DFT results

- Cu₂ZrSI₄ [I4/m]: r²SCAN+rVV10 ΔHf -0.63 eV per atom
- K₂TlAs₅S₉ [P1]: r²SCAN+rVV10 ΔHf -0.46 eV per atom
- Ba2CrS2Br2 [I4/mmm]: r²SCAN+rVV10 ΔHf -2.06 eV per atom
- Rb₆Cd₈O₁₁ [C2/c]: r²SCAN ΔHf -1.22 eV per atom
- HfZrO4 [I-4m2]: r²SCAN ΔHf -3.73 eV per atom
- Cs₄BeP₂ [R-3m]: r²SCAN+rVV10 ΔHf -0.53 eV per atom
- RhIrCuSn [F-43m]: GGA-PBEsol ΔHf -0.18 eV per atom
- RbLaO₂ [R-3m]: r²SCAN ΔHf -2.83 eV per atom
- NiZnGe [F-43m]: r²SCAN ΔHf -0.16 eV per atom
- calcite lutetium borate [R-3c]: HSE ΔHf -3.20 eV per atom
- Li₈ZrO₆ [R-3]: r²SCAN ΔHf -2.38 eV per atom [measured: formation enthalpy = -3564.8 kJ/mol, or -2.4631 eV/atom (298 K)]
- SrSb₂SeF [Cmcm]: rev-vdW-DF2 ΔHf -1.62 eV per atom
- Lu2W3O12 [Pbcn]: r²SCAN ΔHf -2.83 eV per atom
- Rb₂(IO₃)(NO₃) [Cm]: r²SCAN+rVV10 ΔHf -1.07 eV per atom
- Mg3In2P4 [P-3m1]: r²SCAN ΔHf -0.48 eV per atom
- LaScSiH [I4/mmm]: r²SCAN ΔHf -0.74 eV per atom
- cubic CsSnCl3 [Pm-3m]: r²SCAN+rVV10 ΔHf -1.70 eV per atom
- CaTe₃ [P2₁/m]: optB86b-vdW ΔHf -0.73 eV per atom
- LaCuBi₂ [P4/nmm]: r²SCAN+rVV10 ΔHf -0.65 eV per atom
- AcNiSn3 [Cmmm]: r²SCAN ΔHf -0.55 eV per atom
- BaSnN₂ [R-3m]: r²SCAN+rVV10 ΔHf -0.31 eV per atom
- Na2BeTiS4 [I-4]: r²SCAN ΔHf -1.35 eV per atom
- CsZrF₅ [P4/m]: r²SCAN+rVV10 ΔHf -3.80 eV per atom
- Rb₂TlF₃ [I4/mmm]: r²SCAN+rVV10 ΔHf -2.56 eV per atom